Calculated properties

Ru2CoNi2Al3 [R3m], (11-20) surface, 8.2 Å film | SevenNet-0 (machine-learned potential) | surface energy per unit area: 1.86 J/m²
Co2PtAl3 [P4/mmm], (101) surface, 10.7 Å film | DFT-PBEsol | surface energy per unit area: 2.54 J/m²
MgY2 [P4/mmm], (110) surface, 10.3 Å film | DFT-PBEsol | surface energy per unit area: 1.02 J/m²
Co₂YP₂(1 0 0) surface [P4/nmm, #129], film thickness 3.9 Å | SevenNet-0 (machine-learned potential) | surface energy per unit area: 1.24 J/m²
AlPt₄Sc₂Si(0 1 0) surface [Amm2, #38], film thickness 3.5 Å | DFT-PBEsol | surface energy per unit area: 1.79 J/m²
Ni₆Pt₂Fe(0 0 1) surface [C2/m, #12], film thickness 7.2 Å | DFT (r2SCAN) | surface energy per unit area: 2.31 J/m²
CoTi₂(0 0 1) surface [I4/mmm, #139], film thickness 9.5 Å | DFT (r2SCAN) (remark: doubtful: it includes the strain energy of another functional's geometry) | surface energy per unit area: 2.33 J/m²
hcp Ag(101̄1) surface, film thickness 10.9 Å | SCC-DFTB (tight binding) | surface energy per unit area: 1.13 J/m²; vs lab value: Ag (Fm-3m): mean surface energy 1.14 J/m² (crystal-vapor)
PtGaGe [F-43m], (110) surface, 10.5 Å film | DFT-PBEsol | surface energy per unit area: 1.13 J/m²
ordered Cd₀.₅Hg₀.₅S(1 1 0) surface [I4̄2d, #122], film thickness 8.3 Å | DFT (LDA) (remark: doubtful: it includes the strain energy of another functional's geometry) | surface energy per unit area: 0.41 J/m²
AlPt₂MgCa(1 0 0) surface [I4̄m2, #119], film thickness 12.3 Å | PET-OMat-S (machine-learned potential) | surface energy per unit area: 0.98 J/m²
GaIn₂P₂As(1 0 0) surface [I4̄m2, #119], film thickness 8.2 Å | DFT-PBEsol | surface energy per unit area: 0.65 J/m²
Sr4Mg3Ag [P4/mmm], (110) surface, 14.3 Å film | r2SCAN+rVV10 | surface energy per unit area: 0.62 J/m²
MgKRbH₄(1 0 0) surface [I4mm, #107], film thickness 10.1 Å | PBEsol+D3(BJ) (remark: doubtful: it includes the strain energy of another functional's geometry) | surface energy per unit area: 0.55 J/m²
Co2Pt2Cu [Imm2], (010) surface, 3.6 Å film | GAM (remark: doubtful: it includes the strain energy of another functional's geometry) | surface energy per unit area: 1.78 J/m²
Ag₃PdLa₄(1 1 0) surface [P4/mmm, #123], film thickness 5.3 Å | DFT (r2SCAN) | surface energy per unit area: 0.79 J/m²
Cu₈Au₂Ge(1 0 0) surface [C2/m, #12], film thickness 12.6 Å | r2SCAN+SOC | surface energy per unit area: 1.24 J/m²
Pt₂BaAs₂(1 0 0) surface [I4/mmm, #139], film thickness 8.9 Å | MACE-MPA-0 (machine-learned potential) | surface energy per unit area: 0.64 J/m²
VCuO₃(0 1 0) surface [Cm, #8], film thickness 7.8 Å | SevenNet-l3i5 (machine-learned potential) | surface energy per unit area: 0.61 J/m²
NiLaAs₂(1 0 0) surface [P4/nmm, #129], film thickness 7.9 Å | BLYP (remark: doubtful: it includes the strain energy of another functional's geometry) | surface energy per unit area: 0.59 J/m²
Mg2MnNi3 [P63/mmc], (10-10) surface, 8.4 Å film | DFT (r2SCAN) | surface energy per unit area: 1.65 J/m²
Zr₃Hf₂C₂N₃(1 1 0) surface [I4/mmm, #139], film thickness 4.6 Å | PET-OMat-S (machine-learned potential) | surface energy per unit area: 1.43 J/m²
AgPd₆Mn₂(1 0 0) surface [C2/m, #12], film thickness 16.4 Å | DFT-PBEsol (remark: not the ground state) | surface energy per unit area: 1.92 J/m²
BaSc2As2 [I4/mmm], (101) surface, 8.3 Å film | vdW-DF-cx (remark: doubtful: it includes the strain energy of another functional's geometry) | surface energy per unit area: 1.03 J/m²